Simulation summary

According to MACE-MPA-0 (machine-learned potential), W_{Mo} (site 2 of 2) in hexagonal MoN (space group P6₃/mmc, hexagonal) (site fraction 1/16) has a substitution energy E_sub of 0.3 eV.
At the r²SCAN level, Au substituting for Hg in Pt3Hg (space group Pm-3m) (1 in 8) (remark: doubtful) shows a substitution energy E_sub of 0.1 eV.
According to MACE-MPA-0 (machine-learned potential), Sr_{Cs} in tetragonal CsOs₂O₆ (space group I4₁/amd, tetragonal) (site fraction 1/4) has a substitution energy E_sub of -1.6 eV.
At the revTPSS level, Sn_{Ge} in tetragonal WGe₂ (space group I4/mmm, tetragonal) (site fraction 1/18) (remark: doubtful: it includes the strain energy of another functional's geometry) shows a substitution energy E_sub of 0.9 eV.
At the PBE level, Cl substituting for O (site 2 of 4) in MgZnW2O8 (space group P2) (1 in 16) shows a substitution energy E_sub of 3.7 eV.
At the PBEsol level, Cd_{In} in tetragonal Y₂InN₃ (space group I4/mmm, tetragonal) (site fraction 1/5) shows a substitution energy E_sub of 1.3 eV.
According to PET-OMat-S+D3(BJ) (machine-learned potential), Si substituting for Ga (next to 1 Ga and 3 Se) in Ga2SeS (space group P-6m2) (1 in 16) has a substitution energy E_sub of 0.9 eV.
At the SevenNet-0 (machine-learned potential) level, Sc_{Mo} (site 2 of 2) in orthorhombic Mo₃VS₈ (space group Imm2, orthorhombic) (site fraction 1/6) (remark: doubtful: it includes the strain energy of another functional's geometry) shows a substitution energy E_sub of -0.3 eV.
According to PBE, Br substituting for S in rhombohedral Cr2S3 (space group R-3) (1 in 18) (remark: doubtful: it includes the strain energy of another functional's geometry) has a substitution energy E_sub of 0.4 eV.
At the PET-OMat-S (machine-learned potential) level, Al substituting for Ga in GaAs (space group P3m1) (1 in 18) shows a substitution energy E_sub of -0.3 eV.
At the LDA level, Ag_{Li} in cubic LiMg₂Ga (space group Fm3̄m, cubic) (site fraction 1/8) shows a substitution energy E_sub of 0.1 eV.
At the LAK level, Sn_{P} in trigonal ordered InP₀.₂₅As₀.₅Sb₀.₂₅ (space group P3m1, trigonal) (site fraction 1/4) (remark: doubtful: it includes the strain energy of another functional's geometry) shows a substitution energy E_sub of 1.4 eV.
At the r²SCAN level, Sn substituting for Zr in TiZrCN (space group R3m) (1 in 7) shows a substitution energy E_sub of 6.1 eV.
At the PBE+D3(BJ)-ATM level, Ti substituting for Al in ScAl2Ga3As6 (space group P31m) (1 in 6) (remark: doubtful) shows a substitution energy E_sub of 0.9 eV.
At the PBE level, Al_{B} in a sheet of BP (site fraction 1/16) shows a substitution energy E_sub of 1.2 eV.
At the PBE level, Cd_{Cu} in tetragonal CuZnAl₄ (space group I422, tetragonal) (site fraction 1/4) shows a substitution energy E_sub of 1.4 eV.
According to PET-OMat-S (machine-learned potential), In_{Ga} (site 2 of 2) in rhombohedral ScGa₂AlO₆ (space group R3, rhombohedral) (site fraction 1/8) has a substitution energy E_sub of 1.1 eV.
According to LDA, Bi_{Pd} in tetragonal K₂PdCl₄ (space group P4/mmm, tetragonal) (site fraction 1/4) has a substitution energy E_sub of -0.3 eV.
According to PET-MAD-S 1.6 (machine-learned potential), Cd_{Al} in hexagonal LaNi₄Al (space group P6̄m2, hexagonal) (site fraction 1/6) has a substitution energy E_sub of 1.4 eV.
According to PET-OMat-S (machine-learned potential), Sb_{Se} (site 2 of 4) in triclinic Te₅Se₄ (space group P1, triclinic) (site fraction 1/16) has a substitution energy E_sub of 0.2 eV.
According to PBE, Cd_{Sn} (3-fold site) in rhombohedral Sn₄As₃ (space group R3̄m, rhombohedral) (site fraction 1/16) has a substitution energy E_sub of 0.2 eV.
At the PET-MAD-S 1.6 (machine-learned potential) level, Sn substituting for Al in RuCuAl2 (space group P4/mmm) (1 in 16) shows a substitution energy E_sub of 1.7 eV.
At the PBEsol level, Hg_{Al} in cubic NbRu₂Al (space group Fm3̄m, cubic) (site fraction 1/8) shows a substitution energy E_sub of 2.7 eV.
At the SevenNet-0+D3(BJ) (machine-learned potential) level, Nb_{Hf} (next to 4 S and 2 Se) in monoclinic HfSSe (space group P2/m, monoclinic) ((100) biaxial strain ε = -3% ({0001} in hexagonal indices), substitution fraction 1/8) shows a substitution energy E_sub of 1.9 eV.